Computed values

Crystal; Space group; Case; Functional; Remark; Result
kesterite SnZnCu2S4; -; palladium substituting for zinc, site fraction 1/4; PBEsol; doubtful: the moment doesn't fit the electron count, so bands are partly filled on this k-mesh; "net spin moment of the cell 0.592 μB; largest spin moment on one atom 0.145 μB"
In2Ga3AlAs6; P2; neutral As vacancy (next to 2 Ga and 2 In), 24-atom cell; PBEsol; doubtful: it relaxed to a cell whose proportions differ from the given one's by over 8%; "net spin moment of the cell 0.167 μB; largest spin moment on one atom 0.012 μB"
Cr3GaTiSe8; R3m; neutral Ti-on-Cr antisite, 26-atom cell; r2SCAN; -; "net spin moment of the cell 15.96 μB; largest spin moment on one atom 2.989 μB"
RbAsO2; Pbcm; neutral lithium interstitial, 32-site supercell; PBEsol; -; "net spin moment of the cell 1 μB; largest spin moment on one atom 0.111 μB"
Pb4Mg3S3Se4; Cm; arsenic substituting for selenium (site 4 of 4), site fraction 1/12; PBEsol; doubtful: the moment doesn't fit the electron count, so bands are partly filled on this k-mesh; "net spin moment of the cell 0.554 μB; largest spin moment on one atom 0.111 μB"
zinc-blende GaSb; F-43m; manganese substituting for gallium, site fraction 1/16; MS0; doubtful; net spin moment of the cell 4 μB
Ni2MgO5; C2221; neutral magnesium self-interstitial, 32-site supercell; HLE16; doubtful: the moment doesn't fit the electron count, so bands are partly filled on this k-mesh; "net spin moment of the cell 3.335 μB; largest spin moment on one atom 1.049 μB"
CuSiO3; Pmma; Ti substituting for Cu, 1 in 6; rVV10; not the ground state; "net spin moment of the cell 3 μB; largest spin moment on one atom 0.525 μB"
2H beta-GaSe; -; beryllium substituting for gallium, site fraction 1/16; DD-r2SCANH; doubtful; "net spin moment of the cell 0.500 μB; largest spin moment on one atom 0.077 μB"
In3PAs2; Pm; Fe substituting for In (site 3 of 6), 16.7% Fe; PBEsol; doubtful: the moment doesn't fit the electron count, so bands are partly filled on this k-mesh; "net spin moment of the cell 3.576 μB; largest spin moment on one atom 2.766 μB"
ordered Cd0.25Hg0.5Zn0.25Te; P-42m; antimony substituting for zinc, site fraction 1/4; r2SCAN; doubtful; "net spin moment of the cell 0.250 μB; largest spin moment on one atom 0.075 μB"
MnTe; I-4m2; antimony substituting for tellurium, site fraction 1/16; TASK; doubtful; net spin moment of the cell 1 μB
CsCaSbCl6; P312; Pb substituting for Sb, 25% Pb; TASK; -; "net spin moment of the cell 1.01 μB; largest spin moment on one atom 0.234 μB"
β-CoSO4; -; neutral vacant sulfur site, 48-site supercell; PBEsol; not the ground state; "net spin moment of the cell 24 μB; largest spin moment on one atom 2.624 μB"
VPd12Ag3; P4/mmm; neutral V-on-Ag antisite (site 1 of 2), 32-atom cell; PBEsol; doubtful; net spin moment of the cell 0.725 μB
zinc-blende ZnTe; -; scandium substituting for zinc, site fraction 1/16; DSH; doubtful; net spin moment of the cell 1 μB